Computed values

crystal & system & theory & result \\
\hline
cluster of 3 Sb atoms on Rh(111) & lowest in energy among the flat-lying isomers & GGA-PBEsol & smallest Sb-Sb separation within the cluster 3.39 Å; d$_{min}$ to surface Rh 2.54 Å; Bader net charge on the supported cluster (positive = electron-deficient) 1.27 e; cluster-projected net spin moment, Hirshfeld scheme 0.0 Bohr magnetons; metal–support adhesion energy of the whole cluster, with the free cluster held in its adsorbed shape (positive if bound) 12.40 eV \\
cluster of 5 Sb atoms on Ag(111) & minimum-energy piled-up or vertical arrangement & r2SCAN+rVV10 & smallest Sb-Sb separation within the cluster 2.84 Å; d$_{min}$ to surface Ag 2.72 Å; Bader net charge on the supported cluster (positive = electron-deficient) 0.10 e; cluster-projected net spin moment, Hirshfeld scheme 0.0 Bohr magnetons; metal–support adhesion energy of the whole cluster, with the free cluster held in its adsorbed shape (positive if bound) 6.44 eV \\